compound & symmetry & case & functional & remark & result \\
\hline
orthorhombic HfTi2Cu2NiAl3 & #38 & - & HSE06 & - & energy of formation -0.43 eV per atom \\
trigonal Ba3SSe2 & #164 & - & r2SCANh & - & theoretical smallest direct gap 3.160 eV \\
tetragonal Mg5Y3 & #139 & - & PET-OMAD-S (machine-learned potential) & - & energy of formation -0.08 eV per atom \\
LuTaSe4 & P2/c & - & PET-OMat-S (machine-learned potential) & - & volume 24.8 Å³ per atom \\
Li4Br2IClF4 & Amm2 & - & r2SCAN+SOC & - & volume 18.1 Å³ per atom \\
hexagonal ordered Mo0.75W0.25N & #187 & uniaxial strain ∥ [11-20]: -0.8% & AM05 & - & density of states within about 0.2 eV of the Fermi level 0.512 states/eV per atom \\
triclinic Ba2CaB2Se5S & #1 & - & PBEsol & doubtful & mean electron mass 0.88 electron masses \\
monoclinic YScAlN3 & #12 & - & PBEsol & - & shear modulus (Hill average) 115.9 GPa; Young's modulus (Hill average) 290.2 GPa; Poisson's ratio (Hill average) 0.252; longitudinal speed of sound in a polycrystal 8.396 km/s; transverse speed of sound in a polycrystal 4.836 km/s; elastic Debye temperature 711.8 K \\